crystal, space group, method, remark, result, expt.
Cs2PdO2, #71, SevenNet-l3i5+D3(BJ) (machine-learned potential), -, Voigt–Reuss–Hill shear modulus 23.19 GPa; E_Hill 61.35 GPa; Poisson's ratio (Voigt–Reuss–Hill average) 0.323; aggregate compressional wave velocity V_P 3.705 km s⁻¹; polycrystalline transverse sound velocity 1.896 km s⁻¹; Debye temperature from elastic constants 229.9 K, -
fcc zirconium, -, PET-MAD-S 1.6 (machine-learned potential), -, Voigt–Reuss–Hill shear modulus 16.62 GPa; E_Hill 46.33 GPa; Poisson's ratio (Voigt–Reuss–Hill average) 0.394; aggregate compressional wave velocity V_P 3.848 km s⁻¹; polycrystalline transverse sound velocity 1.609 km s⁻¹; Debye temperature from elastic constants 188.9 K, "Zr (P63/mmc): shear modulus 34.8 GPa, Young's modulus 99.284 GPa (in tension), transverse speed of sound 2.25 km/s (polycrystal, 293 K), Debye temperature 291 K (low-temperature value); Zr (hexagonal, P63/mmc): longitudinal speed of sound 4.65 km/s (298 K); Zr (α, hcp, P63/mmc): Poisson's ratio 0.33 (polycrystal)"
ZnTiH6, #225, vdW-DF, doubtful: the cell is unstable against strain in DFT, Voigt–Reuss–Hill shear modulus 19.26 GPa; E_Hill 50.13 GPa; second-order elastic constant C11 84.98 GPa; second-order elastic constant C12 20.63 GPa; second-order elastic constant C44 13.48 GPa; Poisson's ratio (Voigt–Reuss–Hill average) 0.301, -
TaWAl6, #12, MACE-MPA-0 (machine-learned potential), -, Voigt–Reuss–Hill shear modulus 106.2 GPa; E_Hill 261.4 GPa; Poisson's ratio (Voigt–Reuss–Hill average) 0.231; aggregate compressional wave velocity V_P 6.402 km s⁻¹; polycrystalline transverse sound velocity 3.789 km s⁻¹; Debye temperature from elastic constants 509.2 K, -
LiTiRhSn, F-43m, r²SCAN, -, Voigt–Reuss–Hill shear modulus 65.26 GPa; E_Hill 169.2 GPa; second-order elastic constant C11 193.4 GPa; second-order elastic constant C12 111.1 GPa; second-order elastic constant C44 88.88 GPa, -
AgSi2As3, #9, PET-OMat-S (machine-learned potential), -, Voigt–Reuss–Hill shear modulus 26.80 GPa; E_Hill 70.24 GPa; Poisson's ratio (Voigt–Reuss–Hill average) 0.310; aggregate compressional wave velocity V_P 4.570 km s⁻¹; polycrystalline transverse sound velocity 2.396 km s⁻¹; Debye temperature from elastic constants 280.4 K, -
TaCu5Au4, #12, EAM (force field), -, Voigt–Reuss–Hill shear modulus 30.45 GPa; E_Hill 84.75 GPa; Poisson's ratio (Voigt–Reuss–Hill average) 0.392; aggregate compressional wave velocity V_P 3.392 km s⁻¹; polycrystalline transverse sound velocity 1.431 km s⁻¹; Debye temperature from elastic constants 198.2 K, -
Y2Ni2O7, Fd-3m, GGA-PBEsol, -, Voigt–Reuss–Hill shear modulus 106.9 GPa; E_Hill 273.1 GPa; second-order elastic constant C11 327.4 GPa; second-order elastic constant C12 142.9 GPa; second-order elastic constant C44 117.9 GPa, -
FeCo5Li2, #139, MACE-MPA-0 (machine-learned potential), -, Voigt–Reuss–Hill shear modulus 40.77 GPa; E_Hill 106.5 GPa; second-order elastic constant C11 199.8 GPa; second-order elastic constant C12 17.50 GPa; second-order elastic constant C13 76.55 GPa; second-order elastic constant C33 99.37 GPa, -
ScTi4Mg5, #123, PET-OMat-S (machine-learned potential), -, Voigt–Reuss–Hill shear modulus 31.48 GPa; E_Hill 80.82 GPa; second-order elastic constant C11 111.2 GPa; second-order elastic constant C12 46.00 GPa; second-order elastic constant C13 41.81 GPa; second-order elastic constant C33 85.05 GPa, -
LuBiH2O2S2, #6, MACE-MPA-0 (machine-learned potential), -, Voigt–Reuss–Hill shear modulus 19.23 GPa; E_Hill 50.84 GPa; Poisson's ratio (Voigt–Reuss–Hill average) 0.322; aggregate compressional wave velocity V_P 3.464 km s⁻¹; polycrystalline transverse sound velocity 1.776 km s⁻¹; Debye temperature from elastic constants 233.1 K, -
Pu4BiSb3, #221, PET-OMat-S (machine-learned potential), -, Voigt–Reuss–Hill shear modulus 28.21 GPa; E_Hill 70.93 GPa; second-order elastic constant C11 142.0 GPa; second-order elastic constant C12 2.00 GPa; second-order elastic constant C44 13.70 GPa; Poisson's ratio (Voigt–Reuss–Hill average) 0.257, -